Calculated properties

r2SCAN gives rhombohedral ordered Mg0.5Cd0.5In2S4 (#160) an E above hull of 10 meV atom⁻¹, an atomization energy per atom of 3.49 eV atom⁻¹ and a calculated density of 4.44 g cm⁻³. r2SCAN gives tetragonal ordered Hf0.5Ti0.5Zn3 (#123) an average Hf Bader charge of 1.37 e, an average Ti Bader charge of 1.24 e and an average Zn Bader charge of -0.43 e.